RPA@r2SCAN gives monoclinic AlBa₂H₂InSn₂ in Pm, #6 an energy of mixing from BaInSnH and BaAlSnH in the P3m1 structure of 0.018 meV/atom.